According to DFT (PBEsol), monoclinic Pb4MgSe5 [C2/m, #12] has a bulk modulus of 54 GPa.
At the DFT (PBEsol) level, tetragonal NbZr4C5 [I4/mmm, #139] shows a bulk modulus of 252 GPa.
At the PET-OMAD-S (machine-learned potential) level, cubic Zr4As3N [Pm-3m, #221] shows a bulk modulus of 138 GPa.
At the HISS level, cubic PbCoNb [F-43m, #216] shows a bulk modulus of 176 GPa.
According to MACE-MPA-0 (machine-learned potential), Cu2GeSe2Te [Imm2] has a bulk modulus of 51 GPa.
According to PET-OMAD-S (machine-learned potential), monoclinic Sn4CuAu2 [C2/m, #12] has a bulk modulus of 72 GPa.
According to PET-OMat-S (machine-learned potential), Mg2AuGaSe4 [I-42m] has a bulk modulus of 50 GPa.
At the DFT (PBEsol) level, tetragonal Zr5C2N3 [I4/mmm, #139] shows a bulk modulus of 256 GPa.
At the DFT (r2SCAN) level, tetragonal GaAgMg2Se4 [I-42m, #121] shows a bulk modulus of 53 GPa.
According to DFT (r2SCAN), orthorhombic Y2Se2Te [Immm, #71] has a bulk modulus of 43 GPa.
At the SevenNet-0 (machine-learned potential) level, monoclinic Cu2Ir4ZrHf5 [C2/m, #12] (remark: doubtful: it relaxed to a cell whose proportions differ from the given one's by over 8%) shows a bulk modulus of 158 GPa.
At the DFT (PBEsol) level, tetragonal ordered Cd0.2Hg0.8Te [I-4m2, #119] shows a bulk modulus of 42 GPa.
According to MACE-MPA-0 (machine-learned potential), monoclinic CoZnTe2O6 [P21/c, #14] has a bulk modulus of 95 GPa.
According to DFT (PBEsol), orthorhombic AlPd5Mg2 [Pbam, #55] has a bulk modulus of 144 GPa.
At the DFT (PBEsol) level, TaNiSi [Pnma] shows a bulk modulus of 237 GPa.
According to MACE-MPA-0 (machine-learned potential), Fe2Co5RuGa8 [I4/mmm] has a bulk modulus of 159 GPa.
According to DFT (PBEsol), orthorhombic GaAlZr6Se2 [Amm2, #38] has a bulk modulus of 116 GPa.
At the PET-OMat-S (machine-learned potential) level, orthorhombic CdZn3Hf2Mg2 [Fmmm, #69] shows a bulk modulus of 79 GPa.
At the DFT (PBEsol) level, CsLaTe2 [R3m] shows a bulk modulus of 26 GPa.
At the hybrid DFT (HSE06) level, tetragonal Ga3NiSr [I4mm, #107] shows a bulk modulus of 68 GPa.
At the DFT (LDA) level, monoclinic Sn2CdO2Br2 [C2/m, #12] shows a bulk modulus of 32 GPa.
At the PET-MAD-S 1.6 (machine-learned potential) level, trigonal Ca2SrP2 [P-3m1, #164] shows a bulk modulus of 42 GPa.
At the DFT (r2SCAN) level, PdAu5InSb [Amm2] shows a bulk modulus of 118 GPa.
At the hybrid DFT (HSE06) level, cubic Y4PoTe3 [Pm-3m, #221] shows a bulk modulus of 65 GPa.
At the MACE-MPA-0 (machine-learned potential) level, trigonal TaZr3C2 [P-3m1, #164] shows a bulk modulus of 123 GPa.
At the DFT (r2SCAN) level, CdZnGe2As4 [I-4] shows a bulk modulus of 66 GPa.
According to DFT (PBEsol), RhPtNiAl3 [P4mm] has a bulk modulus of 195 GPa.
At the MACE-MPA-0 (machine-learned potential) level, cubic SnRuMnTi [F-43m, #216] shows a bulk modulus of 167 GPa.
According to DFT (PBEsol), orthorhombic Ga2InScO6 [Imm2, #44] has a bulk modulus of 190 GPa.
At the PET-OMAD-S (machine-learned potential) level, orthorhombic RhIrLa2Mg4 [Amm2, #38] shows a bulk modulus of 60 GPa.
At the MACE-MPA-0 (machine-learned potential) level, FeCo4Pd6Cu [Pmm2] shows a bulk modulus of 173 GPa.
At the SevenNet-0 (machine-learned potential) level, tetragonal AuZr4As [P4/mcc, #124] shows a bulk modulus of 70 GPa.